Calculations on Ca2Au4Zn3Sn (P-4m2) with DFT (r2SCAN) yield a PDOS(EF) of calcium 3d orbitals per eV per atom of Ca of 0.50, a PDOS(EF) of gold 5d orbitals per eV per atom of Au of 0.067, a PDOS(EF) of zinc 3d orbitals per eV per atom of Zn of 0.007, a PDOS(EF) of tin 5s orbitals per eV per atom of Sn of 0.035 and a PDOS(EF) of tin 5p orbitals per eV per atom of Sn of 0.54.
With DFT (r2SCAN), we obtain for Fe2Pd8Ge (C2/m) a PDOS(EF) of iron 3d orbitals per eV per atom of Fe of 0.79, a PDOS(EF) of palladium 4d orbitals per eV per atom of Pd of 0.28, a PDOS(EF) of germanium 4s orbitals per eV per atom of Ge of 0.078 and a PDOS(EF) of germanium 4p orbitals per eV per atom of Ge of 0.38.